crystal	space group	functional	ΔH_f [eV per atom]
hexagonal In1 S2 Ta1	P-6m2	SevenNet-0 (machine-learned potential)	-0.9